Calculated properties

Formula; Case; Theory; Remark; Result
Si-N cleavage reaction in silicon nitride wet etching by aqueous OH⁻ (model cluster Si(NH2)2(OH)-NHSiH3); no further explicit waters, etchant at 1 mol/L, associative path; DLPNO-CCSD(T)/CBS//B3LYP-D4 plus ωB97M-V/SMD solvation; "this method missed its lab check; with so few waters the separated reactants lie too high, so the etchant seems too reactive"; "G_rel of the reactant complex (RC) at 25 °C, with the infinitely separated reactants set to zero -31.9 kJ/mol; relative Gibbs energy of TS1 (Si-O bond forming and H transfer, 25 °C, separated reactants taken as zero) 32.9 kJ/mol; Gibbs free energy of the intermediate (adduct) relative to the separated reactants at 25 °C -12.4 kJ/mol; Gibbs free energy of TS2 (Si–N bond cleavage with H transfer) relative to the separated reactants at 25 °C 40.6 kJ/mol; Gibbs free energy of the product complex relative to the separated reactants at 25 °C -45.5 kJ/mol"
reaction in which H2PO4⁻ helps water split the Si–N bond of the silicon nitride model fragment Si(NH2)2(OH)-NHSiH3 in an aqueous medium; 3 further explicit waters, etchant at 1 mol/L, associative path; ωB97M-V/SMD//B3LYP-D4; this method missed its lab check; "G_rel of the reactant complex (RC) at 25 °C, with the infinitely separated reactants set to zero 7.0 kJ/mol; first transition-state free energy referenced to the reactants at infinite separation (silicon–oxygen bond formation, 25 °C) 27.5 kJ/mol; ΔG of the first intermediate (adduct) vs. separated reactants at 25 °C -31.2 kJ/mol; Gibbs free energy of TS2 (2 H transfers) relative to the separated reactants at 25 °C 7.7 kJ/mol; relative free energy at 25 °C of the adduct formed as the second intermediate, with the sum of the isolated reactants set to zero -35.8 kJ/mol; free energy of the Si–O bond-forming transition state TS3 relative to the isolated reactants at 25 °C 4.2 kJ/mol"
aqueous cleavage of the Si-N bond of Si(OH)-NH at a corner of the cage Si4(NH)6, whose other corners bear H (a cluster model of silicon nitride) by acid hydrolysis with H3O⁺; 3 further explicit waters, etchant at 1 mol/L, associative path; PBE0-D3(BJ)/SMD//B3LYP-D4; this method missed its lab check; "G_rel of the reactant complex (RC) at 25 °C, with the infinitely separated reactants set to zero -25.1 kJ/mol; first transition-state free energy referenced to the reactants at infinite separation (silicon–oxygen bond formation, 25 °C) -0.4 kJ/mol; Gibbs free energy of the intermediate (adduct) relative to the separated reactants at 25 °C -15.2 kJ/mol; Gibbs free energy of the product complex relative to the separated reactants at 25 °C -126.0 kJ/mol"
reaction of the OH⁻ anion with Hf(OH)2F–OHf(OH)3 (model compound for HfO2) that cleaves the Hf–O linkage in water; 3 further explicit waters, etchant at 1 mol/L, hydrolysis; ωB97M-V/C-PCM//B3LYP-D4; "this method missed its lab check; includes the metal's uptake of water; the metal may hold too few waters; forms with a further bridge, which can be much lower, were left out"; "G_rel of the reactant complex (RC) at 25 °C, with the infinitely separated reactants set to zero -230.1 kJ/mol; transition-state Gibbs energy with respect to the separated reactants (Hf–O scission, 25 °C) -167.3 kJ/mol; Gibbs free energy of the product complex relative to the separated reactants at 25 °C -167.2 kJ/mol"
reaction in which H2O2 in water oxidizes the silicon–germanium bond of the SiGe model cluster SiF3-GeH3; 3 further explicit waters, etchant at 1 mol/L, multistep oxidation; PBE0-D3(BJ)/SMD//B3LYP-D4; this method missed its lab check; "G_rel of the reactant complex (RC) at 25 °C, with the infinitely separated reactants set to zero 31.4 kJ/mol; relative Gibbs energy of TS1 (Si-O bond forming and H transfer, 25 °C, separated reactants taken as zero) 35.4 kJ/mol; Gibbs free energy of the intermediate (adduct) relative to the separated reactants at 25 °C 31.1 kJ/mol; relative Gibbs energy of TS2 at 25 °C (forming Ge–O, breaking Si–Ge and O–O, transferring H, separated reactants = 0) 46.5 kJ/mol; Gibbs free energy of the product complex relative to the separated reactants at 25 °C -434.3 kJ/mol"
W–O bond-breaking reaction of the WO3 model cluster WO2(OH)-OWO2OH with HO2⁻ (O–O bond retained) in water; 3 further explicit waters, etchant at 1 mol/L, a path on which the metal first binds the new group; r2SCAN-D4/SMD//B3LYP-D4; "this method missed its lab check; includes the metal's uptake of water; the metal may hold too few waters; forms with a further bridge, which can be much lower, were left out"; "G_rel of the reactant complex (RC) at 25 °C, with the infinitely separated reactants set to zero -101.7 kJ/mol; relative Gibbs energy of intermediate 1 (bond intact, new group other than H2O on the metal center, 25 °C, separated reactants = 0) -98.2 kJ/mol; G(INT2) − G(separated reactants) at 25 °C (bond intact, new non-aqua ligand on the metal) -97.9 kJ/mol; Gibbs free energy of the product complex relative to the separated reactants at 25 °C -87.3 kJ/mol"
H3PO4-induced splitting of GeCl(OH)2-OGeH3 (GeO2 model cluster) at its Ge–O bond under aqueous conditions; 3 further explicit waters, etchant at 1 mol/L, associative path; r2SCAN-D4/SMD//B3LYP-D4; this method missed its lab check; "G_rel of the reactant complex (RC) at 25 °C, with the infinitely separated reactants set to zero 5.0 kJ/mol; first transition-state free energy referenced to the reactants at infinite separation (germanium–oxygen bond formation, 25 °C) 18.0 kJ/mol; ΔG of the first intermediate (adduct) vs. separated reactants at 25 °C -0.9 kJ/mol; TS2 free energy referenced to the free reactants (H-transfer step, T = 25 °C) 10.4 kJ/mol; relative free energy at 25 °C of the adduct formed as the second intermediate, with the sum of the isolated reactants set to zero 13.5 kJ/mol; Gibbs free energy of the product complex relative to the separated reactants at 25 °C 28.8 kJ/mol"
reaction of the OH⁻ anion with Sn(OH)3–OSn(OH)3 (model compound for SnO2) that cleaves the Sn–O linkage in water; 6 further explicit waters, etchant at 1 mol/L, hydrolysis; LC-ωPBE-D3(BJ)/SMD//B3LYP-D4; "this method missed its lab check; includes the metal's uptake of water; the metal may hold too few waters; forms with a further bridge, which can be much lower, were left out"; "G_rel of the reactant complex (RC) at 25 °C, with the infinitely separated reactants set to zero -156.7 kJ/mol; Gibbs free energy of the product complex relative to the separated reactants at 25 °C -124.2 kJ/mol"
reaction in which H2O2 in water oxidizes the germanium–silicon bond of the SiGe model cluster GeF3-SiH3; 3 further explicit waters, etchant at 1 mol/L, multistep oxidation; PBE0-D3(BJ)/SMD//B3LYP-D4; this method missed its lab check; "G_rel of the reactant complex (RC) at 25 °C, with the infinitely separated reactants set to zero 25.1 kJ/mol; Gibbs energy of the reaction intermediate referenced to the infinitely separated reactants (after bond scission, with no group in its place, 25 °C) -41.3 kJ/mol; Gibbs energy of the second transition state relative to the separated reactants (Ge-O forms, O-O breaks and H transfer, 25 °C) 2.3 kJ/mol; Gibbs free energy of the product complex relative to the separated reactants at 25 °C -420.1 kJ/mol"
the aqueous oxidation of the Si-Sb bond of SiH2(OH)-SbH2 (a cluster model of antimony-doped silicon) by peracetic acid; 3 further explicit waters, etchant at 1 mol/L, multistep oxidation; r2SCAN-D4/SMD//B3LYP-D4; this method missed its lab check; "G_rel of the reactant complex (RC) at 25 °C, with the infinitely separated reactants set to zero 16.3 kJ/mol; Gibbs energy of the first transition state relative to the separated reactants (Sb-O forms and O-O breaks, 25 °C) 44.2 kJ/mol; Gibbs energy of the first intermediate relative to the separated reactants (with the bond whole after the oxidant has split, 25 °C) -231.0 kJ/mol; Gibbs energy of the second intermediate relative to the separated reactants (with the bond whole after the oxidant has split, 25 °C) -227.0 kJ/mol; Gibbs energy of the third transition state relative to the separated reactants (Si-O forms and Si-Sb breaks, 25 °C) -170.0 kJ/mol; Gibbs free energy of the product complex relative to the separated reactants at 25 °C -397.2 kJ/mol"
aqueous-phase oxidation of SiH2(OH)-Si(SiH3)3 (a model cluster for silicon) by HO2⁻ at the Si-Si bond; 3 further explicit waters, etchant at 1 mol/L, multistep oxidation; r2SCAN-D4/SMD//B3LYP-D4; this method missed its lab check; "G_rel of the reactant complex (RC) at 25 °C, with the infinitely separated reactants set to zero -22.1 kJ/mol; first transition-state free energy referenced to the reactants at infinite separation (silicon–oxygen bond formation, 25 °C) 17.0 kJ/mol; Gibbs free energy of the intermediate (adduct) relative to the separated reactants at 25 °C -5.1 kJ/mol; Gibbs free energy change from the free reactants to the second transition state (Si–O bond forms as the Si–Si and O–O bonds break) at 25 °C -17.7 kJ/mol; Gibbs free energy of the product complex relative to the separated reactants at 25 °C -504.0 kJ/mol"
aqueous-phase reaction of F⁻ with GeH(SiH3)2-H (SiGe cluster model) that breaks the Ge-H bond; 3 further explicit waters, etchant at 1 mol/L, direct path with no adduct; ωB97M-V/SMD//B3LYP-D4; this method missed its lab check; "G_rel of the reactant complex (RC) at 25 °C, with the infinitely separated reactants set to zero 36.3 kJ/mol; Gibbs free energy of activation for Ge–O bond formation, Ge–H bond cleavage and H transfer at 25 °C relative to the separated reactants 182.7 kJ/mol; Gibbs free energy of the product complex relative to the separated reactants at 25 °C 54.8 kJ/mol"
aqueous cleavage of the Si-O bond of Si(OSiH3)(OH)2-OSiH3 (a cluster model of SiO2) by water (helped by NH4⁺); 3 further explicit waters, etchant at 1 mol/L, associative path; r2SCAN-D4/SMD//B3LYP-D4; this method missed its lab check; "G_rel of the reactant complex (RC) at 25 °C, with the infinitely separated reactants set to zero 11.5 kJ/mol; ΔG of the first intermediate (adduct) vs. separated reactants at 25 °C 59.8 kJ/mol; TS2 free energy referenced to the free reactants (H-transfer step, T = 25 °C) 78.8 kJ/mol; relative free energy at 25 °C of the adduct formed as the second intermediate, with the sum of the isolated reactants set to zero 80.0 kJ/mol; Gibbs free energy of the third intermediate (adduct) relative to the separated reactants at 25 °C 70.0 kJ/mol; relative Gibbs energy of TS4 (Si-O bond breaking, 25 °C, separated reactants set to zero) 74.3 kJ/mol"
reaction of the HF2⁻ anion with Ge(OH)3–SiH3 (model compound for SiGe) that cleaves the Ge–Si linkage in water; 3 further explicit waters, etchant at 1 mol/L, associative path; PBE0-D3(BJ)/SMD//B3LYP-D4; this method missed its lab check; "G_rel of the reactant complex (RC) at 25 °C, with the infinitely separated reactants set to zero 10.7 kJ/mol; first transition-state free energy referenced to the reactants at infinite separation (germanium–fluorine bond formation, 25 °C) 44.5 kJ/mol; ΔG of the first intermediate (adduct) vs. separated reactants at 25 °C 25.6 kJ/mol; Gibbs energy of the Ge–Si cleavage transition state (TS2) at 25 °C measured from the reactants at infinite separation 143.9 kJ/mol; G_rel of intermediate 2 after bond scission and attachment of a new group to the center (25 °C, reference: separated reactants) 134.4 kJ/mol; free energy at 25 °C of the third activated complex (2 hydrogen transfers) with the separated reactants taken as zero 148.2 kJ/mol"
aqueous cleavage of the Si-B bond of Si(OH)3-BH3⁻ (a cluster model of boron-doped silicon) by water; 3 further explicit waters, in pure water, direct path with no adduct; ωB97M-V/SMD//B3LYP-D4; this method missed its lab check; "G_rel of the reactant complex (RC) at 25 °C, with the infinitely separated reactants set to zero 13.7 kJ/mol; Gibbs energy of the first transition state relative to the separated reactants (2 H transfers, 25 °C) 145.5 kJ/mol; ΔG(IM1) vs. separated reactants (bond intact, 25 °C) 73.4 kJ/mol; Gibbs free energy of TS2 (2 H transfers) relative to the separated reactants at 25 °C 73.6 kJ/mol; Gibbs energy of the second intermediate relative to the separated reactants (with the bond whole, 25 °C) 32.9 kJ/mol; Gibbs energy of the third transition state relative to the separated reactants (Si-O forms, Si-B breaks and 3 H transfers, 25 °C) 62.2 kJ/mol"
Si–Si bond scission in Si(SiH3)(SnH3)(OH)-SiH3 (SiGeSn cluster model) by aqueous F⁻; 3 further explicit waters, etchant at 1 mol/L, associative path; LC-ωPBE-D3(BJ)/SMD//B3LYP-D4; this method missed its lab check; "G_rel of the reactant complex (RC) at 25 °C, with the infinitely separated reactants set to zero 22.7 kJ/mol; first transition-state free energy referenced to the reactants at infinite separation (silicon–fluorine bond formation, 25 °C) 49.7 kJ/mol; ΔG of the first intermediate (adduct) vs. separated reactants at 25 °C 35.0 kJ/mol; free energy of the Si–Si cleavage transition state TS2 at 25 °C relative to the reactants at infinite separation 90.8 kJ/mol; G_rel of intermediate 2 after bond scission and attachment of a new group to the center (25 °C, reference: separated reactants) 79.3 kJ/mol; ΔG(separated reactants → H-transfer TS3) at 25 °C 76.7 kJ/mol"
the aqueous cleavage of the Si-Si bond of Si(SiH3)F2-SiH3 (a cluster model of silicon) by OH⁻; 3 further explicit waters, etchant at 1 mol/L, associative path; PBE0-D3(BJ)/SMD//B3LYP-D4; this method missed its lab check; "G_rel of the reactant complex (RC) at 25 °C, with the infinitely separated reactants set to zero 37.3 kJ/mol; G(TS1) − ΣG(isolated reactants) at 25 °C (Si–O bond formation and 2 H transfers) 34.4 kJ/mol; ΔG of the first intermediate (adduct) vs. separated reactants at 25 °C -47.0 kJ/mol; free energy of the Si–Si cleavage transition state TS2 at 25 °C relative to the reactants at infinite separation -5.8 kJ/mol; G_rel of intermediate 2 after bond scission and attachment of a new group to the center (25 °C, reference: separated reactants) -17.3 kJ/mol; free energy at 25 °C of the third activated complex (2 hydrogen transfers) with the separated reactants taken as zero -10.9 kJ/mol"
reaction of the HF2⁻ anion with Si(OSiH3)2(OH)–OSiH3 (model compound for SiO2) that cleaves the Si–O linkage in water; 3 further explicit waters, etchant at 1 mol/L, associative path; ωB97M-V/C-PCM//B3LYP-D4; this method missed its lab check; "G_rel of the reactant complex (RC) at 25 °C, with the infinitely separated reactants set to zero 23.2 kJ/mol; G(TS1) − ΣG(isolated reactants) at 25 °C (Si–F bond formation and 2 H transfers) 47.2 kJ/mol; ΔG of the first intermediate (adduct) vs. separated reactants at 25 °C 34.9 kJ/mol; TS2 free energy referenced to the free reactants (H-transfer step, T = 25 °C) 44.1 kJ/mol; relative free energy at 25 °C of the adduct formed as the second intermediate, with the sum of the isolated reactants set to zero 40.4 kJ/mol; G_rel of the 3rd TS (Si-O bond-breaking step, T = 25 °C, zero at isolated reactants) 48.1 kJ/mol"
ethylenediamine-mediated hydrolysis of the Si–O linkage in the SiO2 model compound Si(OH)2F-OSiH3 under aqueous conditions; 3 further explicit waters, etchant at 1 mol/L, associative path; ωB97M-V/SMD//B3LYP-D4; this method missed its lab check; "G_rel of the reactant complex (RC) at 25 °C, with the infinitely separated reactants set to zero -7.1 kJ/mol; G(TS1) − ΣG(isolated reactants) at 25 °C (Si–O bond formation and 2 H transfers) 34.3 kJ/mol; Gibbs free energy of the intermediate (adduct) relative to the separated reactants at 25 °C -1.1 kJ/mol; Gibbs energy of the Si–O cleavage transition state (TS2) at 25 °C measured from the reactants at infinite separation 29.3 kJ/mol; Gibbs free energy of the product complex relative to the separated reactants at 25 °C 1.7 kJ/mol"
F⁻ attack in aqueous solution that breaks the Si–Si bond of SiHF-Si on a (100)-type edge of a ten-atom silicon cage passivated with hydrogen; 3 further explicit waters, etchant at 1 mol/L, associative path; ωB97M-V/SMD//B3LYP-D4; this method missed its lab check; "G_rel of the reactant complex (RC) at 25 °C, with the infinitely separated reactants set to zero 34.4 kJ/mol; ΔG of the first intermediate (adduct) vs. separated reactants at 25 °C 0.6 kJ/mol; G_rel of intermediate 2 after bond scission and attachment of a new group to the center (25 °C, reference: separated reactants) 35.7 kJ/mol; free energy of the Si–O bond-forming transition state TS3 relative to the isolated reactants at 25 °C 43.9 kJ/mol; ΔG(isolated reactants → IM3) at 25 °C (bond broken and new group on the center in IM3) 39.2 kJ/mol; Gibbs free energy change at 25 °C from the separated reactants to transition state 4 (H-transfer step) 46.9 kJ/mol"
aqueous cleavage of the Si-H bond of Si(AsH2)(SiH3)(OH)-H (a cluster model of silicon with arsenic) by water; 3 further explicit waters, in pure water, associative path; ωB97M-V/C-PCM//B3LYP-D4; this method missed its lab check; "G_rel of the reactant complex (RC) at 25 °C, with the infinitely separated reactants set to zero 17.2 kJ/mol; G(TS1) − ΣG(isolated reactants) at 25 °C (Si–O bond formation and 2 H transfers) 105.9 kJ/mol; Gibbs free energy of the intermediate (adduct) relative to the separated reactants at 25 °C 101.9 kJ/mol; ΔG‡ of TS2 (Si–H scission with H transfer, 25 °C) measured from the separated reactants 107.4 kJ/mol; Gibbs free energy of the product complex relative to the separated reactants at 25 °C -68.2 kJ/mol"
the aqueous cleavage of the Si-Si bond of SiF-Si at a corner of a ten-atom cage cut from silicon and capped with H, as on a (111) face (a cluster model of silicon) by HF2⁻; 3 further explicit waters, etchant at 1 mol/L, associative path; PBE0-D3(BJ)/SMD//B3LYP-D4; this method missed its lab check; "G_rel of the reactant complex (RC) at 25 °C, with the infinitely separated reactants set to zero 29.6 kJ/mol; first transition-state free energy referenced to the reactants at infinite separation (silicon–fluorine bond formation, 25 °C) 52.6 kJ/mol; ΔG of the first intermediate (adduct) vs. separated reactants at 25 °C 39.9 kJ/mol; G_rel of intermediate 2 after bond scission and attachment of a new group to the center (25 °C, reference: separated reactants) 70.5 kJ/mol; free energy at 25 °C of the third activated complex (2 hydrogen transfers) with the separated reactants taken as zero 89.5 kJ/mol; Gibbs free energy of the product complex relative to the separated reactants at 25 °C -48.7 kJ/mol"
reaction of the OH⁻ anion with GaF2(H2O)–OGa(OH)2(H2O) (model compound for Ga2O3) that cleaves the Ga–O linkage in water; 3 further explicit waters, etchant at 1 mol/L, hydrolysis; ωB97M-V/SMD//B3LYP-D4; "this method missed its lab check; includes the metal's uptake of water; the metal may hold too few waters; forms with a further bridge, which can be much lower, were left out"; "G_rel of the reactant complex (RC) at 25 °C, with the infinitely separated reactants set to zero -73.6 kJ/mol; transition-state Gibbs energy with respect to the separated reactants (Ga–O scission, 25 °C) -43.0 kJ/mol; Gibbs free energy of the product complex relative to the separated reactants at 25 °C -53.4 kJ/mol"
the aqueous cleavage of the Si-Ge bond of SiH3-GeH3 (a cluster model of SiGe) by water; 3 further explicit waters, in pure water, direct path with no adduct; DLPNO-CCSD(T)/CBS//B3LYP-D4 plus ωB97M-V/SMD solvation; this method missed its lab check; "G_rel of the reactant complex (RC) at 25 °C, with the infinitely separated reactants set to zero 23.3 kJ/mol; Gibbs energy of the first transition state relative to the separated reactants (Si-O forms, Si-Ge breaks and 2 H transfers, 25 °C) 121.2 kJ/mol; ΔG of the intermediate vs. separated reactants (bond broken, new group bound to the center, 25 °C) 100.9 kJ/mol; Gibbs free energy of the product complex relative to the separated reactants at 25 °C -36.5 kJ/mol"
HF-induced Ge-Ge bond breaking in Ge(GeH3)2F-GeH3 (a germanium cluster model) in water; 3 further explicit waters, etchant at 1 mol/L, direct path with no adduct; ωB97M-V/C-PCM//B3LYP-D4; this method missed its lab check; "G_rel of the reactant complex (RC) at 25 °C, with the infinitely separated reactants set to zero 36.8 kJ/mol; activation free energy with respect to the isolated reactants at 25 °C (Ge–Ge scission with Ge–F formation and 4 H transfers) 166.5 kJ/mol; Gibbs free energy of the product complex relative to the separated reactants at 25 °C 17.2 kJ/mol"
aqueous cleavage of the Ge-Si bond of Ge(OSiH3)(SiH3)2-SiH3 (a cluster model of SiGe under its native oxide) by water; 3 further explicit waters, in pure water, direct path with no adduct; ωB97M-V/SMD//B3LYP-D4; this method missed its lab check; "G_rel of the reactant complex (RC) at 25 °C, with the infinitely separated reactants set to zero 21.7 kJ/mol; ΔG‡ relative to separated reactants (Ge-O forming, Ge-Si breaking, H transfer, 25 °C) 165.1 kJ/mol; Gibbs free energy of the product complex relative to the separated reactants at 25 °C 0.0 kJ/mol"
oxidation of Ge(OH)3–SiH3 (SiGe model cluster) at the Ge–Si bond by CH3COOOH(aq); 3 further explicit waters, etchant at 1 mol/L, multistep oxidation; LC-ωPBE-D3(BJ)/SMD//B3LYP-D4; this method missed its lab check; "G_rel of the reactant complex (RC) at 25 °C, with the infinitely separated reactants set to zero 22.0 kJ/mol; G(TS1) − ΣG(isolated reactants) at 25 °C (Si–O bond formation and 2 H transfers) 76.9 kJ/mol; ΔG(IM1) vs. separated reactants (bond intact, 25 °C) 75.5 kJ/mol; TS2 free energy referenced to the free reactants (H-transfer step, T = 25 °C) 78.7 kJ/mol; Gibbs energy of the second intermediate relative to the separated reactants (with the bond whole, 25 °C) 81.8 kJ/mol; Gibbs energy of the third intermediate relative to the separated reactants (with the bond broken and nothing in its place, 25 °C) 37.8 kJ/mol"
aqueous Y-O scission with F⁻ as the etching species (YCl2(H2O)-OY(OH)2(H2O) cluster for Y2O3); 3 further explicit waters, etchant at 1 mol/L, a path on which the metal first binds the new group; ωB97M-V/SMD//B3LYP-D4; "this method missed its lab check; includes the metal's uptake of water; the metal may hold too few waters; forms with a further bridge, which can be much lower, were left out"; "G_rel of the reactant complex (RC) at 25 °C, with the infinitely separated reactants set to zero -89.6 kJ/mol; first transition-state free energy referenced to the reactants at infinite separation (yttrium–fluorine bond formation, 25 °C) -61.8 kJ/mol; G_rel of the intermediate after coordination of a new non-water ligand to the metal and before bond cleavage (25 °C, reference: separated reactants) -102.3 kJ/mol; Gibbs energy of the Y–O cleavage transition state (TS2) at 25 °C measured from the reactants at infinite separation -49.0 kJ/mol; Gibbs free energy of the product complex relative to the separated reactants at 25 °C -56.0 kJ/mol"
reaction of the OH⁻ anion with SiH(OH)2–GeH3 (model compound for SiGe) that cleaves the Si–Ge linkage in water; 3 further explicit waters, etchant at 1 mol/L, associative path; PBE0-D3(BJ)/SMD//B3LYP-D4; this method missed its lab check; "G_rel of the reactant complex (RC) at 25 °C, with the infinitely separated reactants set to zero -12.1 kJ/mol; first transition-state free energy referenced to the reactants at infinite separation (silicon–oxygen bond formation, 25 °C) 38.8 kJ/mol; ΔG of the first intermediate (adduct) vs. separated reactants at 25 °C 8.1 kJ/mol; G_rel of intermediate 2 after bond scission and attachment of a new group to the center (25 °C, reference: separated reactants) -43.0 kJ/mol; ΔG(separated reactants → H-transfer TS3) at 25 °C -20.9 kJ/mol; Gibbs free energy of the product complex relative to the separated reactants at 25 °C -96.7 kJ/mol"
the aqueous cleavage of the Si-C bond of Si(OH)3-CH2OH (a cluster model of a low-k film, as made or after a plasma) by HF; 3 further explicit waters, etchant at 1 mol/L, associative path; LC-ωPBE-D3(BJ)/SMD//B3LYP-D4; this method missed its lab check; "G_rel of the reactant complex (RC) at 25 °C, with the infinitely separated reactants set to zero 21.9 kJ/mol; G(TS1) − ΣG(isolated reactants) at 25 °C (Si–F bond formation and 3 H transfers) 62.3 kJ/mol; Gibbs free energy of the intermediate (adduct) relative to the separated reactants at 25 °C 23.4 kJ/mol; Gibbs free energy of TS2 (Si–C bond cleavage with 4 H transfers) relative to the separated reactants at 25 °C 153.7 kJ/mol; Gibbs free energy of the product complex relative to the separated reactants at 25 °C -107.8 kJ/mol"
the aqueous cleavage of the Si-Si bond of Si(SiH3)F2-SiH3 (a cluster model of silicon) by HF; 1 further explicit water, etchant at 1 mol/L, direct path with no adduct; LC-ωPBE-D3(BJ)/SMD//B3LYP-D4; this method missed its lab check; "G_rel of the reactant complex (RC) at 25 °C, with the infinitely separated reactants set to zero 24.9 kJ/mol; activation free energy with respect to the isolated reactants at 25 °C (Si–Si scission with Si–F formation and 2 H transfers) 129.1 kJ/mol; Gibbs free energy of the product complex relative to the separated reactants at 25 °C -88.1 kJ/mol"
aqueous cleavage of the Si-N bond of Si(SiH3)(NH2)2-NHSiH3 (a cluster model of silicon-rich nitride) by OH⁻; 3 further explicit waters, etchant at 1 mol/L, associative path; LC-ωPBE-D3(BJ)/SMD//B3LYP-D4; this method missed its lab check; "G_rel of the reactant complex (RC) at 25 °C, with the infinitely separated reactants set to zero 36.1 kJ/mol; first transition-state free energy referenced to the reactants at infinite separation (silicon–oxygen bond formation, 25 °C) 56.4 kJ/mol; Gibbs free energy of the intermediate (adduct) relative to the separated reactants at 25 °C 29.8 kJ/mol; Gibbs free energy of TS2 (Si–N bond cleavage with H transfer) relative to the separated reactants at 25 °C 52.9 kJ/mol; Gibbs free energy of the product complex relative to the separated reactants at 25 °C -17.1 kJ/mol"